Simulation summary

Formula; Space group; Case; Theory; Remark; Result; expt.
(010) BaGa2As2 surface; P21/c; 15.2 Å thick layer; PET-OMat-S (machine-learned potential); -; surface energy 0.68 J/m²; -
GaN (gallium nitride); -; -; HSE06@PBE; -; calculated band gap 3.21 eV; band gap = 3.5 eV (hexagonal, 0 K)
(010) Mg2SnS3 surface; Immm; 8.2 Å thick layer; HSE06; -; calculated band gap 1.62 eV; -
SnC2Si5; Cm; -; r2SCAN; -; energy of formation 0.25 eV per atom; -
PdNiGeSi; Pmn21; gallium-for-germanium substitution, sublattice concentration 1/8; PBEsol; -; density of states within about 0.4 eV of the Fermi level 0.284 states/eV per atom; -
NbWSe4; P-3m1; -; r2SCAN; -; density of states within about 0.4 eV of the Fermi level 0.378 states/eV per atom; -
(110) BeZnO2 surface; I-42d; 9.0 Å thick layer; PBEsol; -; surface energy 1.25 J/m²; -
HfZrS4; P-3m1; iodine-for-sulfur substitution (site 3 of 4), sublattice concentration 1/24; PBE; doubtful: the moment doesn't fit the electron count, so bands are partly filled on this k-mesh; "calculated widest gap near the Fermi level 0.591 eV; calculated gap between filled and empty levels 0.000 eV"; -
CdO (cadmium oxide); -; (10-10) film, around 12 Å in thickness; LDA; -; calculated band gap 0.19 eV; -
NbWSe2Te2; P-6m2; neutral copper interstitial, periodic cell with 24 atoms; rev-vdW-DF2; doubtful; density of states within about 0.4 eV of the Fermi level 0.350 states/eV per atom; -
Sr3CaZn2W2O12; P1; -; vdW-DF-C09; -; energy of formation -2.90 eV per atom; -
(001) orthorhombic cadmium metastannate surface; -; 11.0 Å thick layer; MACE-MPA-0 (machine-learned potential); -; surface energy 1.08 J/m²; -
TaNbP2; Imm2; neutral tantalum vacancy, periodic cell with 36 atoms; PBE; -; "mean outward shift of the defect site's first shell of neighbours -0.035 Å; largest shift of a host atom 0.073 Å"; -
ZrTa5Au2; P-4m2; -; PET-MAD-S 1.6 (machine-learned potential); -; energy of formation -0.08 eV per atom; -
MgZnSiGeO6; R3; neutral germanium-on-magnesium antisite defect, 40 atoms per supercell, pure elements as reference; PBE; -; defect formation energy 5.19 eV; -
(001) HfVN2 surface; Pmmn; 10.2 Å thick layer; r2SCAN; -; work function 3.76 eV; -
CoNi3Ge2Si2; Pm; -; PET-OMat-S (machine-learned potential); -; energy of formation -0.38 eV per atom; -
(11-20) Si2GeSn surface; P3m1; hydrogen-terminated film, 8.2 Å thick; HSEsol; -; ionization potential 5.13 eV; -
AgCuBr2; P3m1; -; PET-OMat-S (machine-learned potential); -; energy of formation -0.39 eV per atom; -
Hg2STe; R3m; In substituting for Hg (next to 1 S and 3 Te), 1 in 14; PBEsol; -; "lattice constant a 4.404 Å; lattice constant c 21.53 Å; mean distance from the doped site to its 4 nearest neighbours 2.705 Å; change in volume per atom 0.755 %"; -
TiZrN2; R-3m; O substituting for N, 1 in 14; PBE; -; "lattice constant a 3.138 Å; lattice constant c 15.36 Å; mean distance from the doped site to its 6 nearest neighbours 2.311 Å; change in volume per atom 0.251 %"; -
Li; Fm-3m; -; PW91; -; density of states within about 0.4 eV of the Fermi level 0.473 states/eV per atom; -
Mg2TiSnO6; R3; -; r2SCAN; -; calculated band gap 3.70 eV; -
CoCu; P-6m2; -; PW91; without LO-TO splitting; top optical phonon 248 cm⁻¹; -